DFT results

formula	space group	system	method	result
L12 VRh$_{3}$	-	(111) surface plane, 8.7 Å thick film	DFT-r2SCAN	work function Φ 5.04 eV
LaSbO$_{4}$	#15	(001) surface plane, 6.1 Å thick film	DFT-PBEsol	E$_{vac}$ − E$_{VBM}$ 5.65 eV
Hf$_{2}$SnS$_{3}$Se$_{3}$	#156	-	r2SCAN+D3(BJ)	length of lattice vector a 3.704 Å; unit cell dimension c 18.16 Å
In$_{2}$Ga$_{4}$PAs$_{5}$	#156	Ge atom occupying an In lattice site (next to 1 As and 3 P), 1 in every 8 substituted	DSH	calculated largest gap near E$_{F}$ 0.324 eV; calculated gap between the highest occupied and lowest unoccupied levels 0.000 eV
Hf$_{3}$TiS$_{2}$Se$_{6}$	#12	two-dimensional crystal, 1-layer-thick film	HSE06+D3	cleavage energy 0.24 J m⁻²
CsAgTeCl$_{6}$	#149	-	SevenNet-l3i5 (machine-learned potential)	single-crystal elastic constant C44 3.42 GPa; isotropic Poisson ratio (VRH) 0.377; polycrystalline longitudinal sound velocity 2.009 km/s; polycrystalline shear wave velocity 0.892 km/s; Θ$_{D}$ (elastic) 89.90 K
Ca$_{2}$PdAu	#225	(110) surface plane, 10.0 Å thick film	r2SCAN+SOC	surface energy γ 0.72 J m⁻²
Nb$_{4}$Co$_{4}$Ga$_{2}$SbAs	#82	-	MACE-MPA-0 (machine-learned potential)	bulk modulus K 177 GPa
UNi2Al3	Cmmm	neutral Ni-on-U antisite, 36-atom cell	DFT-r2SCAN	DOS near E$_{F}$ (about ±0.4 eV) 0.695 states/eV per atom; DOS spin polarization near E$_{F}$ 6.88 %; net μ$_{spin}$ per cell 2.786 μB; largest local magnetic moment (spin contribution) 2.198 μB
PbO$_{2}$	#62	(100) surface plane, 16.3 Å thick film	PBEsol+D3(BJ)	DOS near E$_{F}$ (about ±0.2 eV) 0.260 states/eV per atom
Mn$_{3}$Co$_{4}$Ga	#139	-	DFT-r2SCAN	average volume per atom 11.4 A^3/atom
La$_{4}$Sn$_{2}$O	#139	-	MACE-MPA-0 (machine-learned potential)	VRH shear modulus G 26.31 GPa; isotropic Young's modulus in the Voigt–Reuss–Hill (VRH) scheme 67.53 GPa; single-crystal elastic constant C11 96.41 GPa; single-crystal elastic constant C12 36.78 GPa; single-crystal elastic constant C13 30.31 GPa; single-crystal elastic constant C33 82.15 GPa